We ran PBEsol on the In2NAs(11-20) surface [P3m1] (5.8 Å film) and found that its ionization energy is 4.99 eV. When the Li2Zn2PAs(11-20) surface [R3m] (8.3 Å film) is calculated with HSE06, the ionization energy is 4.50 eV. We ran revPBE+D3(BJ) on the (11-20) surface of MgGeN2 [P3m1] (4.8 Å film) and found that its ionization energy is 4.85 eV. When the (11-20) surface of CaCd2P2 [P-3m1] (4.3 Å film) is calculated with PBE, the ionization energy is 4.69 eV. When the (010) surface of AlBN2 [Cm] (8.2 Å film) is calculated with LAK, the ionization energy is 4.96 eV. We ran revPBE on the Zn4S3Se(11-20) surface [P3m1] (7.7 Å film) and found that its ionization energy is 6.00 eV. We ran PBE+D3(BJ) on a sheet of LiOH [P4/nmm] (3 layers) and found that its ionization energy is 4.94 eV. When the (11-20) surface of GaAlSb2 [R3m] (8.7 Å film) is calculated with LAK, the ionization energy is 4.85 eV. We ran HSE06@PBE on the Y2GaAlN4(010) surface [Cm] (3.5 Å film) and found that its ionization energy is 4.51 eV. We ran optB86b-vdW on a two-dimensional crystal of brucite MgH2O2 [P-3m1] (1 layer) and found that its ionization energy is 4.64 eV. When a (001)-cut slab of Cu2S (about 8 Å thick, with Au for the outermost Cu) is calculated with r²SCAN, the ionization energy is 4.71 eV. We ran LDA on a sheet of 1T-HfS2 [P-3m1] (1 layer) and found that its ionization energy is 6.53 eV. We ran rev-vdW-DF2 on the (101) surface of Ba3In2O6 [I4/mmm] (4.1 Å film) and found that its ionization energy is 4.62 eV. When the wurtzite AlP(10-10) surface [P63mc] (16.7 Å film) is calculated with PBEsol, the ionization energy is 5.70 eV. When the (010) surface of HfO2 [Pca21] (5.1 Å film) is calculated with LDA, the ionization energy is 7.53 eV. We ran HSE06@PBE on a two-dimensional crystal of MoW3Se8 and found that its ionization energy is 5.27 eV. We ran HSE06 on a (10-10)-cut slab of CdSe (about 15 Å thick) and found that its ionization energy is 6.22 eV. We ran r²SCAN+rVV10 on a two-dimensional crystal of Sn2BiNbO6 [R3] (1 layer) and found that its ionization energy is 5.84 eV. When the CdMnSeTe(11-20) surface [R3m] (4.4 Å film) is calculated with PBEsol (remark: not the ground state), the ionization energy is 4.68 eV. When the Cd2AsCl(11-20) surface [P3m1] (6.7 Å film) is calculated with RPBE, the ionization energy is 5.12 eV. When the BiSb(11-20) surface [R3m] (6.7 Å film) is calculated with PBE, the ionization energy is 4.50 eV. When a two-dimensional crystal of β-H2NiO2 (3 layers) is calculated with LDA, the ionization energy is 2.24 eV. When the Li2CaSiO4(100) surface [I-42m] (10.1 Å film) is calculated with PBEsol, the ionization energy is 6.88 eV. When the Na2SeO4(010) surface [Fddd] (7.8 Å film) is calculated with r²SCAN, the ionization energy is 7.29 eV. We ran HSE06 on the BeZnSnGeP4(100) surface [I-4] (13.5 Å film) and found that its ionization energy is 5.22 eV. We ran r²SCAN on the (11-20) surface of Al2CS [R3m] (10.4 Å film) and found that its ionization energy is 4.82 eV. When the Cd4HgTe5(100) surface [Imm2] (9.2 Å film) is calculated with PBEsol, the ionization energy is 5.19 eV. When a sheet of Janus SnSSe [P3m1] (5 layers) is calculated with r²SCAN (remark: doubtful), the ionization energy is 6.66 eV. When the GeSc2SeTe3(010) surface [Imm2] (14.5 Å film) is calculated with r²SCAN+rVV10, the ionization energy is 4.62 eV. We ran LDA on the KYF4(11-20) surface [R-3m] (7.9 Å film) and found that its ionization energy is 7.77 eV. When the MgSnN2(11-20) surface [R3m] (6.8 Å film) is calculated with PBE+D3(BJ), the ionization energy is 5.05 eV. When the ZnPbNP(11-20) surface [P3m1] (3.8 Å film) is calculated with rVV10, the ionization energy is 5.48 eV.